Calculated properties

According to PBEsol, the band of the rock of CH2 bonded to C and Zn (mixed with the rock of CH3 bonded to C; one mode per cell) at the reacting site after the step Hf-O-H* + ZnEt2 → Hf-O-ZnEt* + C2H6 (earlier: HfCl4 binds at O-H and loses Cl as HCl, then H2O replaces the grafted group's Cl with OH, releasing HCl (three times)) on hydroxylated (101) face of α-cristobalite SiO2 with 4.9 OH nm⁻² present as single silanols (1.6 nm² supercell) (remark: not checked against measurements; another conformer than in r2SCAN+rVV10; the product may have lower forms) has an integrated IR absorption intensity per cell, polarised along the surface normal of 0.5 km/mol.